| crystal | space group | system | functional | result |
|---|---|---|---|---|
| KInP2S7 | C2 | K 2p core level, reference: potassium, in space group 229 | r2SCAN | binding energy relative to the valence band maximum 292.91 eV; chemical shift of the core level -1.69 eV; core-level shift excluding final-state screening -3.09 eV; final-state part of the XPS binding energy shift 1.40 eV |
| PbO | No. 62 | p-type conduction | r2SCAN + spin-orbit coupling | Seebeck coefficient S at T = 600 K and doping concentration 1e+18 cm⁻³ 686 uV/K; Seebeck coefficient S at T = 600 K and doping concentration 1e+19 cm⁻³ 488 uV/K; Seebeck coefficient S at T = 600 K and doping concentration 1e+20 cm⁻³ 296 uV/K; Seebeck coefficient S at T = 600 K and doping concentration 1e+21 cm⁻³ 146 uV/K |
| protoenstatite (MgSiO3) | - | at T = 300 K | r2SCAN | median mean free path Λ of thermal energy carriers 11 nm; median speed of heat-carrying phonons 3.9 km/s; τ_median of heat-conducting phonons 2.8 ps |
| Zn3YSi | No. 107 | - | r2SCAN | electron–phonon coupling constant λ 0.20; Σλ_ν/λ for the three lowest phonon branches (ν = 1–3) 34 %; superconducting critical temperature Tc 0.00 K; Tc (anisotropic) 0.00 K; phonon-enhanced Sommerfeld coefficient 2.5 mJ/(K² mol of formula units); spin-summed Fermi-level DOS 0.18 per eV per atom |